Hg2Zn2SeS3 [P1] | r²SCAN | conduction-band effective mass 0.15 m0
CdPbSTe [R3m] | HSE06 | conduction-band effective mass 0.18 m0